amorphous InGaZnO4 with one O atom replaced by F (at an O site originally bonded to Ga at 1.90 Å, Zn at 2.13 Å, In at 2.18 Å, In at 2.25 Å) was studied in HISS (remark: a learned potential made the glass; not checked against measurements; one site in one model), where its reaction energy of filling the O vacancy (negative if favourable) (from ½F2, charge 0 when empty and +1 when filled, Fermi level at the conduction band minimum) equals -4.59 eV and its reaction energy of filling the O vacancy (negative if favourable) (from ½F2, charge +2 when empty and +1 when filled, Fermi level at the conduction band minimum) equals -5.24 eV. Within DFT (LDA), polar orthorhombic (Pca21) HfO2 with Al on 12.5% of the cation sites and compensating vacancies on 3.12% of the O sites, with the dopants filling adjacent cation planes in turn, normal to the polar phase's b axis (stress-free, Hf28Al4O62 cell, single domain, axis 1 the long one and 3 along the polarization as counted from fluorite) (remark: not checked against measurements) is found to have an elastic constant C11 of 379 GPa, an elastic constant C22 of 379 GPa, an elastic constant C33 of 360 GPa, an elastic constant C23 of 128 GPa, an elastic constant C13 of 120 GPa and an elastic constant C12 of 152 GPa. the reaction SbOF(g) + e⁻ → SbF⁺(g) + O(g) + 2e⁻ was studied in ωB97M-V//ωB97X-D3(BJ) (remark: not checked against measurements), where its thermochemical threshold energy at 0 K equals 13.16 eV. The reaction O-H* + Hf(NMe2)4 → O-Hf(NMe2)3* + HNMe2 (Hf(NMe2)4 = tetrakis(dimethylamido)hafnium) on hydroxylated monoclinic ZrO2 (-111) surface with a bridging OH density of 4.5 nm⁻² (1.33 nm² cell) was studied in HSE06-D3(BJ)//r²SCAN+rVV10 (remark: r2SCAN+rVV10 missed its lab check on barriers; includes a rearrangement of the surface), where its activation barrier (from the adsorbed state) equals 0.47 eV. Within LAK on r²SCAN geometries, an O atom (neighbours Zn at 1.92 Å (which has 3 O), Zn at 1.93 Å (4 O), Zn at 2.01 Å (4 O), In at 2.13 Å (6 O); 2.42 Å from the defect) with the most spin in its sphere at interstitial H (charge 0; as H on metal; nearest metals Zn at 1.6 Å, Zn at 1.7 Å, Zn at 2.8 Å, In at 2.9 Å and Zn at 3.4 Å) in indium zinc oxide (amorphous, 1 In per 3 Zn) (remark: a learned potential made the glass; the structure isn't a minimum in HSE06; this form is never the stable one in HSE06) is found to have an isotropic ¹⁷O hyperfine coupling of -35.6 MHz, a principal ¹⁷O hyperfine value (smallest in size) of -9.2 MHz, a principal ¹⁷O hyperfine value (middle in size) of -9.7 MHz and a principal ¹⁷O hyperfine value (largest in size) of -88.1 MHz. The reaction Hhfac → hfac* + H* (by O-H scission; Hhfac = hexafluoroacetylacetone (enol)) on amorphous Al2O3 with 7.2 OH per 100 Å² of surface (1.11 nm² cell) was studied in r²SCAN+rVV10 (remark: one patch of a glass that a learned potential made; the path is probably at a poor site; the slab has a lower form), where its length of the new H-O bond in the product equals 1.02 Å and its length of the new O-Al bond in the product equals 2.03 Å. Si substituting for Al at the Σ7 (321)[-111] symmetric tilt grain boundary in CsCl-type NiAl (substituting on the most compressed Al site, one solute atom per 0.92 nm²) was studied in DFT (r2SCAN) (remark: not checked against measurements), where its segregation energy from a substitutional site in bulk NiAl (negative if bound) equals -0.53 eV. Within r²SCAN+rVV10 on r²SCAN geometries, an additional ruthenium atom in the amorphous HfAl2O5 matrix (charge +4, Fermi level at mid-gap, mean over cells' lowest sites) (remark: not checked against measurements; a learned potential made the glass; the glass settled further in some cells) is found to have a solution energy (against bulk Ru) of 5.17 eV and a solution energy (against a free Ru atom) of -1.50 eV. the gas-phase reaction MoO2I2 + N2H4 → MoO2(NH2NH)I + HI was studied in transition-state theory with Eckart tunneling on CCSD(T)//ωB97X-D3(BJ) (remark: the same calculation in ωB97M-V missed its lab check on rates; its basis overbinds saddles with such heavy atoms, so the barrier is probably too low), where its log10 of the rate constant in cm³ molecule⁻¹ s⁻¹ (100 °C, high-pressure limit) equals -16.2, its log10 of the rate constant in cm³ molecule⁻¹ s⁻¹ (200 °C, high-pressure limit) equals -16.0, its log10 of the rate constant in cm³ molecule⁻¹ s⁻¹ (300 °C, high-pressure limit) equals -15.9 and its log10 of the rate constant in cm³ molecule⁻¹ s⁻¹ (400 °C, high-pressure limit) equals -15.7. Within transition-state theory on optB88-vdW//r²SCAN+rVV10, the reaction N-H* + Ru(C6H6)(chd) → N-Ru(chd)(C6H6·H)* (Ru(C6H6)(chd) = (benzene)(1,3-cyclohexadiene)ruthenium) on AlN(0001) with 75% of the surface Al atoms bearing NH2 and 25% bearing NH3 (1.00 nm² cell, gas at 10 Pa) (remark: r2SCAN+rVV10 missed its lab check on sticking probabilities; a higher saddle may lie on the way; a lower path may exist; the polar slab has an unscreened field; with estimated vibrations) is found to have a log10 of the rate constant of the reaction from the adsorbed state in s⁻¹ (250 °C) of -19.6. the gas-phase reaction Al(tBu)Cl2 → AlHCl2 + Me2C=CH2 was studied in transition-state theory on CCSD(T)//PBE0-D3(BJ) (remark: not checked against measurements), where its log10 of the high-pressure rate constant in s⁻¹ (200 °C) equals -5.2, its log10 of the high-pressure rate constant in s⁻¹ (300 °C) equals -2.2 and its log10 of the high-pressure rate constant in s⁻¹ (400 °C) equals 0.0. Within optB88-vdW//r²SCAN+rVV10, the reaction [C5H5N]* + Ru(chd)(CO)3 → [C5H5N]Ru(chd)(CO)2* + CO (Ru(chd)(CO)3 = tricarbonyl(1,3-cyclohexadiene)ruthenium) at a full inhibitor layer of pyridine (bound by pyridine → pyridine*; 2.5 per nm²) on clean Ru(0001) (1.57 nm² cell) (remark: not checked against measurements) is found to have a transition-state energy (relative to the separated reactants) of 0.87 eV, an activation barrier (from the adsorbed state) of 1.65 eV, a reaction energy (from the separated reactants to the adsorbed products) of 0.43 eV and a reaction energy (from the separated reactants to the separated products) of 0.63 eV. Within LAK with a full core hole on r²SCAN geometries, an O atom (neighbours Ga at 1.92 Å (which has 4 O), Ga at 1.98 Å (4 O), Zn at 2.06 Å (4 O), Zn at 2.09 Å (4 O); 1.46 Å from the defect) at an O vacancy (charge +2; the missing O was bonded to 1 In, 1 Ga and 2 Zn; nearest metals Zn at 1.7 Å, Zn at 2.1 Å, Ga at 2.3 Å, In at 2.7 Å and Zn at 3.1 Å) in amorphous In-Ga-Zn oxide (In:Ga:Zn = 1:1:4) (1 eV broadening, energy scale calibrated to ZnO's measured peak) (remark: such values missed their lab check; a learned potential made the glass) is found to have an onset of the O K-edge absorption (where the cross-section reaches 0.25 Mb) of 533.03 eV, a centroid of the O K-edge absorption (over 528 to 548 eV) of 538.18 eV and a peak energy of the O K-edge absorption (the only peak) of 534.9 eV. The band of the Si-P stretch of PH2 bonded to Si (mixed with the motion of the slab's own bonds; one mode per cell) at the reacting site after the step PH3(g) → PH2* + H* (at two bonded surface atoms (bare Si and bare Si)) on (110)-oriented silicon with hydrogen surface termination outside the reaction site (1.3 nm² cell) was studied in r²SCAN+rVV10 (remark: the product may have lower forms), where its mean length of the stretching bonds equals 2.277 Å, its Cartesian force constant between the bond's two atoms (along the bond) equals 8.9 eV/Å² and its share of the named motion in the band equals 61 %. An ordered monolayer of the alkyne C14H26 (R-C≡CH → RCC* + ½ H2, R = dodecyl) on bare (100) surface of TiN (4.48 molecules per nm², 2 per cell) was studied in optB88-vdW on rev-vdW-DF2 geometries (remark: this kind of calculation missed its lab check; such changes were mostly too negative; noisy by about 0.05 eV), where its change in work function on coating equals 0.70 eV. the gas-phase EI fragmentation pathway Pt(CO)2(PF3) + e⁻ → [Pt(CO)(PF3)]⁺ + CO + 2e⁻ was studied in B2GP-PLYP-D3(BJ)//ωB97X-D3(BJ) (remark: not checked against measurements), where its thermochemical threshold energy at 0 K equals 10.02 eV.